First-principles data

a-HfO2 slab with 6.7 surface OH per nm², trichloro(cyclopentadienyl)hafnium adsorbed on a full inhibitor layer of acetylacetone (enol) (bound by Hacac + OH* → C5H7O2* + H2O; 3.3 per nm²), less one molecule per cell,, 1.19 nm² surface unit cell, gas-phase pressure of 10 Pa / transition-state theory on optB88-vdW//r²SCAN+rVV10 (remark: not checked against measurements; one patch of a glass that a learned potential made; with estimated vibrations) / log10 of the fractional coverage of physisorbed or chemisorbed intact molecules in equilibrium with the gas at 250 °C, not counting reactions -8.2
amorphous Si3N4 with 4.3 F and 4.3 NH per nm², tricarbonyl(2,3-dimethylbutadiene)ruthenium adsorbed, 1.16 nm² cell, gas at 10 Pa / transition-state theory on ωB97M-V//r²SCAN+rVV10 (remark: not checked against measurements; one patch of a glass that a learned potential made; the slab has a lower form) / log10 of the fractional coverage of physisorbed or chemisorbed intact molecules in equilibrium with the gas at 250 °C, not counting reactions -6.4
Si(100)-(2×1), with one H on each dimer atom, carrying the product of Si-H* + MoO2Cl2 → Si-MoO2Cl* + HCl (with one of its O inserted into a bond of the surface), H2 adsorbed, 1.18 nm² surface unit cell, gas-phase pressure of 10 Pa / transition-state theory on HSE06-D3(BJ)//r²SCAN+rVV10 (remark: not checked against measurements; a structure isn't fully relaxed; the precursor's own reaction is doubtful) / log10 of the fractional coverage of physisorbed or chemisorbed intact molecules in equilibrium with the gas at 250 °C, not counting reactions -8.6
bare (100) face of TiN, (ethylcyclopentadienyl)(pyrrolyl)ruthenium adsorbed on a full inhibitor layer of acetylacetone (enol) (bound by Hacac → C5H7O2* + ½ H2; 3.4 per nm²), less one molecule per cell,, 1.78 nm² surface unit cell, gas-phase pressure of 10 Pa / transition-state theory on optB88-vdW//r²SCAN+rVV10 (remark: not checked against measurements; with estimated vibrations) / log10 of the fractional coverage of physisorbed or chemisorbed intact molecules in equilibrium with the gas at 250 °C, not counting reactions -6.8
bare tungsten(110), MoCl5 adsorbed on a full inhibitor layer of benzoic acid (bound by PhCOOH → C7H5O2* + ½ H2; 2.0 per nm²), less one molecule per cell,, 1.48 nm² surface unit cell, gas-phase pressure of 10 Pa / transition-state theory on optB88-vdW//r²SCAN+rVV10 (remark: not checked against measurements; with estimated vibrations) / log10 of the fractional coverage of physisorbed or chemisorbed intact molecules in equilibrium with the gas at 400 °C, not counting reactions 0.0
bare ruthenium(0001), tricarbonyl(trimethylenemethane)ruthenium adsorbed on a full inhibitor layer of benzenethiol (bound by PhSH → C6H5S* + ½ H2; 1.9 per nm²), 1.57 nm² surface unit cell, gas-phase pressure of 10 Pa / transition-state theory on optB88-vdW//r²SCAN+rVV10 (remark: not checked against measurements; with estimated vibrations) / log10 of the fractional coverage of physisorbed or chemisorbed intact molecules in equilibrium with the gas at 250 °C, not counting reactions -7.8
a-MoO3 surface (4.1 OH nm⁻²) representing the native oxide of molybdenum, tricarbonyl(trimethylenemethane)ruthenium adsorbed on a full inhibitor layer of ethanol (bound by EtOH + OH* → C2H5O* + H2O; 3.4 per nm²), 1.46 nm² surface unit cell, gas-phase pressure of 10 Pa / transition-state theory on rev-vdW-DF2//r²SCAN+rVV10 (remark: not checked against measurements; one patch of a glass that a learned potential made; with estimated vibrations) / log10 of the fractional coverage of physisorbed or chemisorbed intact molecules in equilibrium with the gas at 250 °C, not counting reactions -9.0
bare molybdenum(110), MoCl5 adsorbed on a full inhibitor layer of hexanethiol (bound by HexSH → C6H13S* + ½ H2; 5.9 per nm²), 1.54 nm² surface unit cell, gas-phase pressure of 10 Pa / transition-state theory on optB88-vdW//r²SCAN+rVV10 (remark: not checked against measurements; each molecule is taken to wait as the bound ion; the adsorbed precursor is ionized, so this holds only at about one per cell; with estimated vibrations) / log10 of the fractional coverage of physisorbed or chemisorbed intact molecules in equilibrium with the gas at 400 °C, not counting reactions -3.8